Computed values

Crystal  Symmetry  Functional  Remark  Calculated onset–gap separation (E_onset − E_gap) [eV]  Direct absorption edge (α = 10 μm⁻¹) [eV]  α at 589 nm (direct transitions only) [per μm]  Ideal solar cell efficiency for a 0.5 μm thick absorber with direct absorption only [%]
C18H17FO4  No. 2  r²SCAN+rVV10 shifted to the HSE06 gap  -  0.02  2.60  0.00  10.4
Ga2Se6Zn3  No. 146  r²SCAN shifted to the HSE06 gap  -  0.10  3.60  0.00  15.4
FrK2Po4Ta  No. 121  r²SCAN+rVV10 shifted to the HSE06 gap  -  0.05  2.18  8.6  28.4
Ca3O12SrV4  No. 6  r²SCAN+U shifted to the HSE06 gap  -  0.23  2.60  6.7  21.6
CSeY2  No. 194  r²SCAN shifted to the HSE06 gap  -  0.50  1.32  19  10.7
NpO2Br  P21/m  r²SCAN+rVV10 shifted to the HSE06 gap  -  0.18  3.08  0.00  11.3
Cs2Ga6Ge3S14  No. 164  r²SCAN+rVV10 shifted to the HSE06 gap  -  1.09  3.88  0.00  1.4
SSeZr  No. 156  r²SCAN+rVV10 shifted to the HSE06 gap  -  0.73  2.16  6.1  12.4
CrMn15O32  No. 12  r²SCAN+U shifted to the HSE06 gap  -  0.32  4.03  0.00  8.9
CdPbRb2  No. 63  r²SCAN shifted to the HSE06 gap+SOC  -  0.29  1.28  68  9.4
Cs2ThSnTe4  P2/m  r²SCAN+rVV10 shifted to the HSE06 gap  -  0.74  2.35  1.2  13.6
P2S3Se3Sn  No. 146  r²SCAN+rVV10 shifted to the HSE06 gap  -  0.17  2.19  8.3  25.3
Cl2I2PdTl2  No. 25  r²SCAN+rVV10 shifted to the HSE06 gap  -  0.82  2.95  0.42  11.6
O5PbRbV  No. 15  r²SCAN shifted to the HSE06 gap  -  0.25  3.62  0.00  8.1
BiCsMgSe3  No. 11  r²SCAN+rVV10 shifted to the HSE06 gap  -  0.30  2.87  0.00  10.0
FeP2O7  P21  r²SCAN+U shifted to the HSE06 gap  -  0.25  0.92  5.5  14.9
Ac2GeI2  No. 166  r²SCAN+rVV10 shifted to the HSE06 gap  -  0.01  0.91  20  28.2
AcPm2Rb3Te6  No. 12  r²SCAN+rVV10 shifted to the HSE06 gap  4f levels left out  0.60  2.88  0.00  6.4
O3PtSr  No. 62  r²SCAN shifted to the HSE06 gap  -  0.09  2.14  8.3  25.3
C20H20MnN2O8  No. 2  r²SCAN+rVV10 shifted to the HSE06 gap  -  1.71  5.15  0.00  3.0
Ag2Cs2Te4U  No. 12  r²SCAN+rVV10 shifted to the HSE06 gap  -  0.46  2.15  7.5  20.3
C16H11N4O3Re  No. 2  r²SCAN+rVV10 shifted to the HSE06 gap  -  0.04  3.08  0.00  7.4
K3RuO3  Cmcm  r²SCAN shifted to the HSE06 gap  -  0.06  2.58  0.00  7.2
K3Mg2CdH9  P-3m1  r²SCAN shifted to the HSE06 gap  -  2.40  5.17  0.00  0.8
AgPdRhF6  P42nm  r²SCAN shifted to the HSE06 gap  -  0.01  2.11  9.4  22.7
FOV  No. 4  r²SCAN+U shifted to the HSE06 gap  -  0.08  2.50  0.00  15.1
F2O4V3  No. 31  r²SCAN+U shifted to the HSE06 gap  -  0.42  1.72  34  20.1
MnO6SbZn2  No. 11  r²SCAN+U shifted to the HSE06 gap  -  0.65  3.80  0.00  4.5
AuCl3Tl  No. 12  r²SCAN+rVV10 shifted to the HSE06 gap  -  0.41  2.25  0.55  15.9
GdMnRbTe3  No. 63  r²SCAN+rVV10 shifted to the HSE06 gap  -  0.25  2.60  0.00  12.2
KCaPSe4  P21/m  r²SCAN+rVV10 shifted to the HSE06 gap  -  0.45  3.50  0.00  5.4
O8TiV3  No. 1  r²SCAN+U shifted to the HSE06 gap  -  0.48  2.42  0.00  11.4